Calculations on alpha-cuprous aluminum tetrabromide(1 0 1) (film 5.0 angstroms in thickness) with DFT-r2SCAN yield an ionization potential of 6.10 eV. Calculations on ordered CaSe0.8Te0.2(0 0 1) (No. 87) (film 6.0 angstroms in thickness) with HSE12+SOC yield an ionization potential of 5.48 eV. Calculations on a two-dimensional crystal of PbI2 (plumbous iodide) (No. 156) (N = 2 layers) with DFT (LDA) yield an ionization potential of 6.47 eV. With DFT-PBEsol, we obtain for Al_Ga (next to 1 Ga and 3 Se) in a sheet of Ga3TeSeS (1 out of 18) (remark: doubtful) an ionization potential of 5.15 eV. Calculations on a two-dimensional crystal of In2GaTeSe2 (No. 8) (thickness 1 layer) with DFT (LDA) (remark: doubtful) yield an ionization potential of 5.63 eV. Calculations on ordered Hg0.4Zn0.6Se0.6Te0.4(11-20) (No. 160) (film 4.2 angstroms in thickness) with DFT-r2SCAN yield an ionization potential of 5.71 eV. With DFT-HSE06, we obtain for the (11-20) surface of V3PO7 (R3m) (12.0 Å film) an ionization potential of 5.74 eV. Calculations on AlGeO3(11-20) (No. 162) (film 9.7 angstroms in thickness) with DFT-PBEsol yield an ionization potential of 7.52 eV. Calculations on ordered Cs0.5Rb0.5YSe2(11-20) (No. 187) (film 6.3 angstroms in thickness) with DFT-HSE06 yield an ionization potential of 4.44 eV. With DFT-PBEsol, we obtain for the (1 0 0) surface plane of calcium platinum hydride (CaPtH4) (No. 71) (film 3.9 angstroms in thickness) an ionization potential of 5.98 eV. With rVV10, we obtain for a two-dimensional crystal of CaSb2F12 (No. 2) (thickness 1 layer) an ionization potential of 10.82 eV. With HISS, we obtain for TlNbOF4(1 0 0) (No. 5) (film 13.9 angstroms in thickness) an ionization potential of 9.08 eV.